When the (001) surface of SrAg2Hg [Cmcm] (11.3 Å film) is calculated with DFT (r2SCAN) (remark: doubtful: it includes the strain energy of another functional's geometry), the surface energy is 0.76 J/m2.
We ran DFT (PBEsol) on the (100) surface plane of indium gallium antimonide InGa₂Sb₃ [Imm2] (film 8.8 angstroms in thickness) and found that its surface energy is 0.50 J/m2.
When the pyrite-type PtP₂(001) surface [Pa3̄] (film 8.5 angstroms in thickness) is calculated with PET-OMat-S (machine-learned potential), the surface energy is 1.31 J/m2.
We ran PET-OMAD-S (machine-learned potential) on the Al₆P₃Sb₂As(100) surface [C2] (film 18.4 angstroms in thickness) and found that its surface energy is 0.71 J/m2.
When the CdMgSSe(112̄0) surface [P3m1] (film 4.2 angstroms in thickness) is calculated with DFT (r2SCAN), the surface energy is 0.41 J/m2.
We ran DFT (PBE) on the (010) surface of NbW [Cmmm] (9.1 Å film) and found that its surface energy is 2.62 J/m2.
We ran r²SCAN+D3(BJ) on the (010) surface of Nb2O5 [Pmmn] (12.9 Å film) and found that its surface energy is 0.93 J/m2.
We ran optB88-vdW on the (010) surface plane of hafnium zirconium nitride HfZr₂N₃ [C2/m] (film 9.6 angstroms in thickness) (remark: doubtful: it includes the strain energy of another functional's geometry) and found that its surface energy is 3.00 J/m2.